Y6As2SbBi3 (C2/m), -4.5% uniaxial strain along [100], other dimensions held by PBEsol -> electronic density of states near the Fermi level (within about 0.4 eV) 0.185 states/eV per atom, strain energy Es 32.77 meV atom⁻¹, axial stress under uniaxial loading (tensile positive) -9.009 GPa
Ba₄Hf₃O₁₁Ti (P4mm, no. 99) by AM05 -> electronic density of states near the Fermi level (within about 0.4 eV) 0.276 states/eV per atom
Mo7Co6 (R-3m) by r2SCAN+SOC -> electronic density of states near the Fermi level (within about 0.4 eV) 0.974 states/eV per atom
Ca3Fe2O5Br2 (I4/mmm), -3% biaxial strain in the (001) plane by rev-vdW-DF2 -> electronic density of states near the Fermi level (within about 0.4 eV) 0.427 states/eV per atom, spin polarization around the Fermi energy -36.66 %, largest local spin magnetic moment μ_spin 2.795 μB, strain energy Es 16.88 meV atom⁻¹, avg. in-plane stress (+ = tension) -5.814 GPa
NbSSe (P3̄m1, no. 164), 38% unlike-species pairs, P3̄m1 ordering by rev-vdW-DF2 -> electronic density of states near the Fermi level (within about 0.4 eV) 0.536 states/eV per atom, relative energy taking the P3̄m1 atomic ordering with 25% unlike-species pairs as zero -1.857 meV atom⁻¹
C₂GaMo₃ (P6₃/mmc, no. 194) by r2SCAN -> electronic density of states near the Fermi level (within about 0.4 eV) 0.654 states/eV per atom
Ba₂In₉SrZn₃ (Fmm2, no. 42) by HSE06 -> electronic density of states near the Fermi level (within about 0.4 eV) 0.285 states/eV per atom
TaSi2C3 (P3m1), at 6 GPa by revTPSS -> electronic density of states near the Fermi level (within about 0.4 eV) 0.209 states/eV per atom
Mo₃S₈V (Pmm2, no. 25) by HSE06 -> electronic density of states near the Fermi level (within about 0.4 eV) 0.182 states/eV per atom
C₃NbTa₃W₂ (P3m1, no. 156), 25% unlike-species pairs, P3m1 ordering by HSEsol -> electronic density of states near the Fermi level (within about 0.4 eV) 0.283 states/eV per atom
Y2FeC (Immm), no spin by r2SCAN-L -> electronic density of states near the Fermi level (within about 0.4 eV) 0.885 states/eV per atom
Ta3W13 (Amm2), -1% uniaxial strain along [010] by PBEsol -> electronic density of states near the Fermi level (within about 0.4 eV) 0.406 states/eV per atom, strain energy Es 1.697 meV atom⁻¹, axial stress under uniaxial loading (tensile positive) -3.406 GPa
AsSbU (P4/nmm, no. 129) by PBEsol+D3(BJ) -> electronic density of states near the Fermi level (within about 0.4 eV) 1.931 states/eV per atom, largest local spin magnetic moment μ_spin 1.606 μB
GaIn₃Mg₁₂Zn₂ (P6̄, no. 174) by PBEsol -> electronic density of states near the Fermi level (within about 0.4 eV) 0.391 states/eV per atom
TaVB4 (Pmma) by AM05 -> electronic density of states near the Fermi level (within about 0.4 eV) 0.406 states/eV per atom
MoPt₃S₈ (C2/m, no. 12), in the unit cell of MoPt₃Se₈ by LDA (remark: doubtful: the average over energy may be far from the value at the Fermi level itself, and can even change the other way) -> electronic density of states near the Fermi level (within about 0.4 eV) 0.369 states/eV per atom
CNb (P6₃/mmc, no. 194) by PBEsol -> electronic density of states near the Fermi level (within about 0.4 eV) 0.383 states/eV per atom, isotropic shear modulus μ (Hill approximation) 176.7 GPa, Young's modulus E in the Hill approximation 447.6 GPa, E − E_rocksalt 16.04 meV atom⁻¹, Poisson's ratio (Voigt–Reuss–Hill average) 0.267, polycrystalline longitudinal elastic wave velocity vl 8.371 km/s; vs lab value: CNb (Fm-3m): shear modulus 167 GPa (average shear modulus), Young's modulus 580 GPa; CNb (fcc, Fm-3m): Poisson's ratio 0.21
Ca₃Ga₂Ru₂Sr (Cm, no. 8), applied [010]–[100] shear of +2.25% by r2SCAN -> electronic density of states near the Fermi level (within about 0.4 eV) 0.638 states/eV per atom, strain energy Es 0.905 meV atom⁻¹, σ_shear 0.412 GPa
Mn₂Si₂Th (I4/mmm, no. 139), spin spiral with a rotation angle of 120° by LDA -> electronic density of states near the Fermi level (within about 0.4 eV) 0.791 states/eV per atom, largest local spin magnetic moment μ_spin 1.544 μB; vs lab value: Mn2Si2Th (tetragonal, I4/mmm): ordered moment 1.75 μB (for Mn)
BaC₂CoO₆ (R3̄m, no. 166), treated as non-magnetic by r2SCAN -> electronic density of states near the Fermi level (within about 0.4 eV) 0.245 states/eV per atom, energy relative to the ferromagnetically initialized state 1218 meV per Co atom
HfSc₂Zn₆Zr₃ (I4mm, no. 107), biaxially strained by -2% in the (001) plane by HISS -> electronic density of states near the Fermi level (within about 0.4 eV) 0.469 states/eV per atom
Ag₃AsO₄ (P4̄3n, no. 218), under 4 GPa pressure by PBEsol -> electronic density of states near the Fermi level (within about 0.4 eV) 0.310 states/eV per atom
CaCoIn (Pnma, no. 62) by r2SCAN (remark: doubtful: a missing or small moment may come from starting with too little spin, or none) -> electronic density of states near the Fermi level (within about 0.4 eV) 0.991 states/eV per atom, isotropic shear modulus μ (Hill approximation) 25.08 GPa, Young's modulus E in the Hill approximation 66.86 GPa
C₂₄H₁₂Cl₄N₄O₂S₈ (P1̄, no. 2) by BEEF-vdW -> electronic density of states near the Fermi level (within about 0.4 eV) 0.082 states/eV per atom
FeGaIn (Pmmm, no. 47), AFM, alternating (001) planes by r2SCAN -> electronic density of states near the Fermi level (within about 0.4 eV) 0.472 states/eV per atom, largest local spin magnetic moment μ_spin 2.033 μB
Au₂V (Cmcm, no. 63), uniaxial strain ∥ [100]: -4.5% by BEEF-vdW -> electronic density of states near the Fermi level (within about 0.4 eV) 0.856 states/eV per atom, largest local spin magnetic moment μ_spin 1.896 μB
AsFe₂Ni₉ (P4/mmm, no. 123), under 2.5 GPa pressure by LDA -> electronic density of states near the Fermi level (within about 0.4 eV) 0.910 states/eV per atom, spin polarization around the Fermi energy -43.80 %, largest local spin magnetic moment μ_spin 2.819 μB
Ni₂PdPt₂Ru (I4mm, no. 107) by PBEsol -> electronic density of states near the Fermi level (within about 0.4 eV) 1.433 states/eV per atom, spin polarization around the Fermi energy -18.23 %, largest local spin magnetic moment μ_spin 0.559 μB, energy relative to the I4̄m2 ordering 11.51 meV atom⁻¹
IrMn (P4/mmm, no. 123) by LDA (VWN) -> electronic density of states near the Fermi level (within about 0.4 eV) 1.016 states/eV per atom, largest local spin magnetic moment μ_spin 1.756 μB
NbS₂Se₂W (Pm, no. 6), under biaxial strain of +1.6% in the (001) plane, other dimensions fixed by rev-vdW-DF2 -> electronic density of states near the Fermi level (within about 0.4 eV) 0.392 states/eV per atom, strain energy Es 6.710 meV atom⁻¹, avg. in-plane stress (+ = tension) 3.459 GPa
AsGe₃MoV (Cm, no. 8) by r2SCAN -> electronic density of states near the Fermi level (within about 0.4 eV) 0.335 states/eV per atom
C₃Cu₂S₃ (P1̄, no. 2) by HSE06 -> electronic density of states near the Fermi level (within about 0.4 eV) 0.110 states/eV per atom